Simulation summary

At the DD-PBE0 on HSE06 geometries level, Auᵢ in α-alumina (charge 0, spin 1/2, about C1 symmetry, nucleus: Al with 5 O at 1.77 to 2.10 Å, 2.41 Å from the atom with the most spin) (remark: this charge is never the stable one) shows a quadrupole coupling constant C_Q(²⁷Al) of -6.85 MHz and a site spin magnetisation (Voronoi-cell integration) of 0.045 electrons. At the r²SCAN on HSE06 geometries level, the (Li_Al–Li_Al) defect complex in wurtzite aluminum nitride (charge -1, spin 1/2, about C1 symmetry, nucleus: Al with 4 N at 1.85 to 1.95 Å, 1.95 Å from the atom with the most spin) (remark: the ground state is unsure) shows a quadrupole coupling constant C_Q(²⁷Al) of 11.0 MHz and a site spin magnetisation (Voronoi-cell integration) of 0.002 electrons.